Simulation summary

monoclinic NaHS (space group P2_1/m, no. 11), neutral native hydrogen interstitial (H_{i}), 36-atom cell, μi = μi(pure element); LAK (remark: doubtful: it includes the strain energy of another functional's geometry); E_form: 2.14 eV
rhombohedral ordered Ge0.25Si0.75(11-20) surface (space group R3m, no. 160), 5.8 Å slab, dangling bonds saturated with H; HSE06@PBE; VBM depth below vacuum: 5.17 eV
B20 PtGa, cadmium substituting for gallium (CdGa), 1 in every 16 substituted; r²SCAN (remark: doubtful); DOS within ~0.4 eV of EF: 0.265 states/eV per atom
monoclinic GeBiSbTe4 (space group P2_1/m, no. 11), freestanding sheet, 1L nanosheet; HSE06@PBE; calculated direct band gap: 1.274 eV [experimental value: bulk GeBiSbTe4 (trigonal, R-3m): band gap 0.2 eV]
Mg2ZnSTe2 (space group P3m1), (11-20) surface, 6.5 Å film; HSE06@PBE; calculated direct band gap: 2.858 eV
hexagonal TiMoN2(11-20) surface (space group P-6m2, no. 187), 5.7 Å thick; PBE; workfunction: 3.58 eV
SiO2 (space group P6422); PBEsol (remark: doubtful: it includes the strain energy of another functional's geometry); E_form: -2.76 eV/atom [experimental value: SiO2 (phase not stated): formation enthalpy -910.7 kJ/mol, or -3.146 eV/atom (298 K)]
rhombohedral InGaNSb (space group R3m, no. 160); LDA; DOS within ~0.2 eV of EF: 0.217 states/eV per atom
rhombohedral Hf2CO (space group R-3m, no. 166); PBE; Debye temperature from elastic wave velocities: 423.6 K
AuYS2 (space group P3m1), (11-20) surface, 6.6 Å film; PBE (remark: doubtful: the cells may differ in a second way, such as a distortion that only some of them made, so their differences needn't come from the stated change); surface energy per unit area: 0.26 J/m²
ordered GeTe0.75S0.25, freestanding sheet; PBEsol (remark: doubtful: it includes the strain energy of another functional's geometry); E_form: -0.02 eV/atom
NbMo3Se8 (space group P-6m2), Ta substituting for Nb, 1 in 4; LDA; DOS within ~0.4 eV of EF: 0.217 states/eV per atom
rhombohedral InGaNAs(11-20) surface (space group R3m, no. 160), 3.8 Å thick; WC; electron affinity: 3.54 eV
tetragonal ordered Cs0.75Rb0.25Br0.5I0.5 (space group I4mm, no. 107); PET-OMat-S (machine-learned potential); transverse acoustic velocity vT in polycrystalline form: 1.104 km s⁻¹; Debye temperature from elastic wave velocities: 103.0 K
Ir4Ni3PdGe3Si5 (space group Pm); r²SCAN; E_form: -0.51 eV/atom
trigonal ordered Sn0.5Ge0.25Si0.25 (space group P3m1, no. 156); LDA; compression modulus: 58 GPa